{"formula": "Sn₂CSi₅", "sg": "#35", "xc": "DFT-LDA", "remark": "without LO-TO splitting", "top zone-centre optical mode [cm-1]": 580}
{"formula": "Ni-Ag compound Ni₂Ag₃", "sg": "#166", "xc": "r²SCAN", "remark": "without LO-TO splitting", "top zone-centre optical mode [cm-1]": 225}
{"formula": "Hf-Pt-Rh-In compound HfPtRhIn", "sg": "#216", "xc": "r²SCAN", "remark": "without LO-TO splitting", "top zone-centre optical mode [cm-1]": 160}
{"formula": "Zr₆Sn₂O (zirconium tin oxide)", "sg": "#164", "xc": "MACE-MPA-0 (machine-learned potential)", "remark": "without LO-TO splitting", "top zone-centre optical mode [cm-1]": 394}